r2SCAN+rVV10 predicts that KTlO [C2/m] (temperature: 300 K) has an a-axis lattice thermal conductivity of a single 100 nm grain of 0.90 W m-1 K-1, a κ$_{L}$ along b in a single 100 nm grain of 2.9 W m-1 K-1 and a c-axis κ$_{ph}$ within one 100 nm crystallite of 1.3 W m-1 K-1.
DFT (r2SCAN) gives ThCu2P2 [P-3m1] (at 600 K) an a-axis lattice thermal conductivity of a single 100 nm grain of 3.2 W m-1 K-1, a κ$_{L}$ along b in a single 100 nm grain of 3.2 W m-1 K-1 and a c-axis κ$_{ph}$ within one 100 nm crystallite of 1.7 W m-1 K-1.
DFT (r2SCAN) gives Ba$_{3}$MgRu$_{2}$O$_{9}$ [P$\bar{3}$m1] (temperature: 300 K) an a-axis lattice thermal conductivity of a single 100 nm grain of 4.3 W m-1 K-1, a κ$_{L}$ along b in a single 100 nm grain of 4.3 W m-1 K-1 and a c-axis κ$_{ph}$ within one 100 nm crystallite of 4.0 W m-1 K-1.
DFT (r2SCAN) gives NaSr$_{2}$PuO$_{6}$ [P2$_{1}$/c] (temperature: 600 K) an a-axis lattice thermal conductivity of a single 100 nm grain of 1.2 W m-1 K-1, a κ$_{L}$ along b in a single 100 nm grain of 1.1 W m-1 K-1 and a c-axis κ$_{ph}$ within one 100 nm crystallite of 1.2 W m-1 K-1.
DFT (r2SCAN) gives Pb$_{2}$CdTeO$_{6}$ [C2/c] (temperature: 300 K) an a-axis lattice thermal conductivity of a single 100 nm grain of 1.0 W m-1 K-1, a κ$_{L}$ along b in a single 100 nm grain of 1.1 W m-1 K-1 and a c-axis κ$_{ph}$ within one 100 nm crystallite of 1.2 W m-1 K-1.
DFT (r2SCAN) predicts that YAlCO [P6$_{3}$mc] (temperature: 600 K) has an a-axis lattice thermal conductivity of a single 100 nm grain of 6.3 W m-1 K-1, a κ$_{L}$ along b in a single 100 nm grain of 6.3 W m-1 K-1 and a c-axis κ$_{ph}$ within one 100 nm crystallite of 5.0 W m-1 K-1.
DFT (r2SCAN) gives NbSb3O8 [Pc] (at 600 K) an a-axis lattice thermal conductivity of a single 100 nm grain of 1.4 W m-1 K-1, a κ$_{L}$ along b in a single 100 nm grain of 1.9 W m-1 K-1 and a c-axis κ$_{ph}$ within one 100 nm crystallite of 1.7 W m-1 K-1.
r2SCAN+rVV10 predicts that InGeSe3 [P-31m] (at 300 K) has an a-axis lattice thermal conductivity of a single 100 nm grain of 2.9 W m-1 K-1, a κ$_{L}$ along b in a single 100 nm grain of 2.9 W m-1 K-1 and a c-axis κ$_{ph}$ within one 100 nm crystallite of 0.62 W m-1 K-1.
r2SCAN+rVV10 predicts that CaAl$_{2}$Se$_{4}$ [Cccm] (temperature: 600 K) has an a-axis lattice thermal conductivity of a single 100 nm grain of 1.7 W m-1 K-1, a κ$_{L}$ along b in a single 100 nm grain of 0.72 W m-1 K-1 and a c-axis κ$_{ph}$ within one 100 nm crystallite of 0.71 W m-1 K-1.
DFT (r2SCAN) predicts that black dioptase (copper metasilicate) (temperature: 600 K) has an a-axis lattice thermal conductivity of a single 100 nm grain of 2.6 W m-1 K-1, a κ$_{L}$ along b in a single 100 nm grain of 2.6 W m-1 K-1 and a c-axis κ$_{ph}$ within one 100 nm crystallite of 2.7 W m-1 K-1.
r2SCAN+U predicts that Cu$_{2}$NiO$_{4}$ [C2/c] (temperature: 300 K) has an a-axis lattice thermal conductivity of a single 100 nm grain of 5.0 W m-1 K-1, a κ$_{L}$ along b in a single 100 nm grain of 5.3 W m-1 K-1 and a c-axis κ$_{ph}$ within one 100 nm crystallite of 5.0 W m-1 K-1.
r2SCAN+rVV10 predicts that Ba6Zn6ZrS14 [I4/mcm] (at 600 K) has an a-axis lattice thermal conductivity of a single 100 nm grain of 0.51 W m-1 K-1, a κ$_{L}$ along b in a single 100 nm grain of 0.51 W m-1 K-1 and a c-axis κ$_{ph}$ within one 100 nm crystallite of 0.98 W m-1 K-1.